Calculated properties

Fr5NbS4Cl2 [Amm2]
functional: r2SCAN+rVV10
first-neighbor distance r(Nb–S): 2.28 Å
first-neighbor distance r(Fr–S): 3.45 Å
first-neighbor distance r(Fr–Cl): 3.50 Å

Cs3PuF7 [Cm, #8]
functional: r2SCAN
first-neighbor distance r(Pu–F): 2.20 Å
first-neighbor distance r(Cs–F): 2.90 Å

Ti2TaCu [P4/mmm, #123]
functional: r2SCAN
first-neighbor distance r(Ti–Cu): 2.69 Å
minimum Ta–Ta interatomic distance: 2.89 Å

U2Mn2C3 [C2/m, #12]
functional: r2SCAN
first-neighbor distance r(Mn–C): 1.90 Å
first-neighbor distance r(U–C): 2.36 Å